hybrid DFT (HSE06) run on Ni2PtSn4 [R-3m, rhombohedral] finished: calculated band gap = 0.00 eV